DD-PBE0 on HSE06 geometries gives an Y–Be defect pair (Y<sub>Al</sub>–Be<sub>Al</sub>) in aluminium nitride (charge 0, spin 1/2, about C1 symmetry, nucleus: Al with 4 N at 1.85 to 1.92 Å, 1.92 Å from the atom with the most spin) (remark: the isotropic part lacks core polarization) an isotropic component of the aluminum-27 hyperfine interaction of -23.2 MHz and a ²⁷Al dipolar hyperfine coupling b (A<sub>∥</sub> = a<sub>iso</sub> + 2b) of 0.60 MHz.